Benchmark for Na6CoSe4 (P63mc)

Lattice constant c: calculated: r²SCAN 7.122 Å | experiment: 7.167 Å (Na6ZnO4 type)
Lattice constant a: calculated: r²SCAN 9.257 Å | experiment: 9.306 Å (Na6ZnO4 type)